SrSHBr (No. 186) / r²SCAN+rVV10 / compression modulus 25 GPa
Pd₂Mg (No. 62) / r²SCAN+rVV10 / E_form -0.6 eV per atom
SnSbTe3 (P21/m) / Boltzmann equation in r²SCAN+rVV10 (remark: without scattering by electrons; metallic, and in good metals electrons carry most of the heat; the lattice part leaves out scattering by electrons, so may be too high) / lattice thermal conductivity anisotropy ratio κ_max/κ_min at 300 K (BTE, r2SCAN) 3.65 / r2SCAN BTE phonon thermal conductivity κ_ph in the direction of poorest heat conduction at 300 K 0.61 W/m·K / BTE-calculated mean phonon thermal conductivity κ_ph at 300 K using the r²SCAN functional 1.64 W/m·K
BiTmO₃ (No. 161) / PBE0 / E_form -2.4 eV per atom
Na₆OTe₂ (No. 164) / DFT-r2SCAN / net magnetic moment μ 0.0 μB/atom
Sc₃BO₆ (No. 62), (0 2 1) facet / DFT-r2SCAN / ionization energy 7.1 eV
Zn₃Au₂Y (No. 191) / Eliashberg theory (on r²SCAN's linear response, with PBEsol's spin-orbit correction) / coherence length ξ of the defect-free superconductor from r2SCAN, with any correction for spin-orbit interaction 105 nm / λ⟨ω²⟩ (r2SCAN, with any SOC correction) 78 meV² / logarithmic moment ω_log of the Eliashberg spectral function at the r2SCAN level, after any spin-orbit correction 7.7 meV
RbMgCO₃F (No. 189) / DFT-r2SCAN / net magnetic moment μ 0.0 μB/atom
monoclinic fergusonite NbLuO₄ / G0W0 from r²SCAN, with spin-orbit coupling where it matters, at 300 K / m*_DOS (electrons, G0W0) 4.10 m_0
BeCd₃Te₄ (No. 121), (1 0 3) facet / r²SCAN+rVV10 / surface energy 0.6 J m-2
sigma-phase AlTa₂ / DFT-r2SCAN / rigidity modulus 107 GPa / Young's modulus E 269 GPa
MgHg3Se4 (P-43m) / DFT-HSE06 / calculated E_gap 0.8 eV
AsS₂ (No. 4) / G0W0 with spin-orbit coupling / calculated E_gap 2.4 eV
Hf₂GeC (No. 194) / the Boltzmann equation for a metal (on r²SCAN's electron-phonon coupling, with PBEsol's spin-orbit correction) / electron λ_mfp (300 K, r2SCAN, any SOC correction applied) 5.3 nm / phonon contribution to the electrical resistivity at 300 K at the r2SCAN level, with any spin-orbit coupling (SOC) correction included 29.62 μΩ cm / line resistivity at 8 nm linewidth and 300 K (square cross-section, r2SCAN with any spin-orbit coupling correction) 39.7 μΩ cm / electron Drude lifetime τ_D at T = 300 K from r2SCAN, with spin–orbit correction if any 7.2 fs / maximum-to-minimum directional resistivity ratio from r2SCAN with any spin-orbit coupling correction 1.39 / lowest principal value of ρ_e-ph at 300 K from r2SCAN with any correction for spin-orbit interaction 26.85 μΩ cm
Ag₂GeSeS₂ (No. 36), (1 0 0) facet / r²SCAN+rVV10 / surface energy 0.3 J m-2
CaNi4B (P6/mmm) / DFT-r2SCAN / density ρ 6.49 g/cm3 / signed distance to the hull of all other phases (positive above) -6 meV per atom / cohesive energy 4.74 eV per atom / total DOS at the Fermi energy 0.53 per eV per atom
Lu5Co2B6 (R-3m) / DFT-r2SCAN / middle principal plasma frequency normalised by the highest 1 / flat-surface absorptance averaged over the solar spectrum 52 % / luminous transmittance in daylight (10 nm film) 21 % / LSPR quality factor −ε′/ε″ (λ = 633 nm) 0.00 / R at 633 nm 43 % / reflectance difference between polarizations at 633 nm 2 points
CuSmS₂ (No. 14) / DFT-HSE06 (remark: 4f levels left out) / calculated E_gap 2.1 eV
Ti₄ScS₈ (No. 166) / r²SCAN, quasi-harmonic to first order / mean linear thermal expansion coefficient at 300 K from r2SCAN 13.0 ppm/K / linear thermal expansivity α averaged from 300 K to 1000 K using the r2SCAN meta-GGA 14.3 ppm/K / r2SCAN Grüneisen parameter γ at 300 K 1.292 / (∂P/∂T)_V at 300 K (r2SCAN) 2.54 MPa/K
kesterite Ag2ZnGeS4 (I-4) / Boltzmann equation in r²SCAN / coherence fraction κ_C/(κ_P + κ_C) at 300 K from r2SCAN BTE calculations 16.10 % / κ_ph anisotropy (most conductive over least conductive direction) at T = 300 K in r2SCAN 1.22 / lowest directional κ_L at 300 K (r2SCAN) 0.66 W/m·K / mean phonon Γ/ω (r2SCAN, 300 K) 4.2 % / BTE-calculated mean phonon thermal conductivity κ_ph at 300 K using the r²SCAN functional 0.76 W/m·K
NiZnGe₂O₆ (No. 146) / r²SCAN+U / atomic volume 10 Å^3/atom
Zr4AuIn3 (P4/mmm) / r²SCAN+rVV10 / density ρ 8.94 g/cm3 / signed distance to the hull of all other phases (positive above) 8 meV per atom / cohesive energy 4.94 eV per atom / total DOS at the Fermi energy 0.56 per eV per atom
Ba3SeO6 (C2/m), (111) surface / DFT-r2SCAN / ionization energy 5.3 eV
Zr₇Sc (No. 187), spin-orbit: if heavy / r²SCAN with the coupling to phonons / Sommerfeld coefficient γ (r2SCAN, SOC-corrected where applicable) 16.61 mJ/(mol K²)